{"formula": "amorphous InGaZnO4 (cooled at 270 K/ps)", "case": "Ga atom (neighbours O at 1.81, 1.83 and 1.84 Å; H at 1.62 Å; nearest metal Zn at 3.03 Å; 1.62 Å from the defect) at an O vacancy holding one H (charge +1; as H on metal; the missing O was bonded to 1 In, 1 Ga and 2 Zn; nearest metals Ga at 1.9 Å, Zn at 2.0 Å, In at 2.1 Å, Zn at 2.6 Å and Ga at 3.5 Å)", "xc": "r²SCAN", "remark": "not checked against measurements; a learned potential made the glass; without the cell's charged background, about 0.2 eV higher per unit of positive charge; with the core hole its sign may differ", "initial-state ΔBE(Ga 1s) vs. the Ga mean in the defect-free film [eV]": -0.17, "initial-state Ga 1s core-level binding energy shift relative to the same atom in the defect-free structure [eV]": 0.16}